[r2SCAN+rVV10//rev-vdW-DF2] reaction Co(Me-amd)2(g) + 2/3 Si3H8(g) → CoSi2(s) + 2 CH3CHNCH3(g) + 2 HCN(g) + 11/3 H2(g), Me-amd: N,N'-dimethylacetamidinate (remark: this method missed its lab check, putting depositions too far uphill): ΔE_rxn (electronic) = 1.40 eV, Gibbs free energy change at 200 °C for gaseous reactants and products each at 1 bar = -2.75 eV, Gibbs free energy change at 300 °C for gaseous reactants and products each at 1 bar = -3.49 eV, Gibbs free energy change at 400 °C for gaseous reactants and products each at 1 bar = -4.23 eV